PBEsol gives Sr replacing Rb (SrRb) in RbLaTl2Br6 [R3] (1 in 4) a total magnetization of the cell of 1 μB and a highest spin moment of any atom of 0.130 μB.